First-principles data

Compound & Symmetry & Method & ΔE_mix vs. Fm-3m TiRu2Si and Fm-3m TiOs2Si [meV atom⁻¹] \\
\hline
cubic TiOsRuSi & F-43m & SCAN & -6.167 \\
cubic Ti2OsRu3Si2 & Pn-3m & MS-PBEl & -0.992 \\